Simulation summary

At the PET-OMAD-S (machine-learned potential) level, 2H-SiC [P63mc] (started as wurtzite) shows an energy difference ΔE with respect to the P3m1 phase of 4.12 meV/atom.